LDA gives GaAlInSc<sub>2</sub>N<sub>5</sub> (No. 44) (remark: doubtful: it includes the strain energy of another functional's geometry) a mixing energy relative to Sc<sub>2</sub>InAl<sub>2</sub>N<sub>5</sub> and Sc<sub>2</sub>InGa<sub>2</sub>N<sub>5</sub> in the Imm2 structure of 3.632 meV/atom.